DFT results

HfV5 (#65) / HSE06 / atomic volume: 14.7 Å3/atom
Cd3Zn5Se4Te4 (R3m), -1.5% uniaxial strain along [0001] / PBEsol / atomic volume: 27.2 Å3/atom
TaTiW4 (#12), uniaxially strained by -0.8% along [010] / r2SCAN / atomic volume: 16.2 Å3/atom
Ti3AuIn2 (P4/mmm), -3% biaxial strain in the (001) plane / PET-OMat-S (machine-learned potential) / atomic volume: 17.9 Å3/atom